Computed values

Ga5AlPAs5 [P3m1, no. 156] was studied in PET-OMat-S (machine-learned potential), where its bulk modulus equals 63 GPa.
Within hybrid DFT (HSE06), CuGeSbTe [R3m, no. 160] is found to have a volume of 27 Å³ per atom.
Within hybrid DFT (HSE06), Ga2B2P3Sb [R3m, no. 160] is found to have a computed band gap of 1.3 eV.
Ti5AgAl4 [P4/mmm] was studied in PET-MAD-S 1.6 (machine-learned potential), where its elastic constant C44 equals 100.7 GPa, its Poisson's ratio (Hill average) equals 0.262, its longitudinal speed of sound in a polycrystal equals 6.464 km/s, its transverse speed of sound in a polycrystal equals 3.672 km/s and its elastic Debye temperature equals 480.2 K.
CsYIn2I4Br2 [P1, no. 1] (uniaxial strain ∥ [001]: +2%) was studied in DFT (PBEsol), where its lowest optical phonon at the zone centre (negative if imaginary) equals 24.07 cm⁻¹, its mean electronic relative permittivity equals 4.428 and its long-wavelength refractive index (mean over directions) equals 2.104.
ZnSiO3 [Amm2, no. 38] was studied in DFT (PBEsol), where its lowest optical phonon at the zone centre (negative if imaginary) equals 74.31 cm⁻¹, its mean electronic relative permittivity equals 2.925 and its long-wavelength refractive index (mean over directions) equals 1.710. As measured, ZnSiO3 (amorphous) has a refractive index of 1.65 (at 589 nm).
Si3Ge11 [R3m, no. 160] was studied in DFT (PBEsol), where its energy of formation equals 0.0 eV per atom.
Within hybrid DFT (HSE06), TiSiO4 [I-4] (+3% biaxial strain in the (001) plane, other dimensions held) is found to have a computed smallest direct gap of 5.687 eV.
Within SevenNet-l3i5 (machine-learned potential), NiRu2 [P-3m1] is found to have a lowest optical phonon at the zone centre (negative if imaginary) of 83.73 cm⁻¹.
MoW3O12 [Pm, no. 6] (under biaxial strain of +1.6% in the (001) plane) was studied in hybrid DFT (HSE06) (remark: without LO-TO splitting), where its top optical phonon equals 1055 cm⁻¹.
Mn2PtGe [P4/mmm, no. 123] (uniaxial strain ∥ [100]: -1.2%) was studied in DFT (PBEsol), where its lowest optical phonon at the zone centre (negative if imaginary) equals 132.0 cm⁻¹.
Within HISS, InHCl [I4/mmm, no. 139] (at 6 GPa) is found to have a volume of 19 Å³ per atom.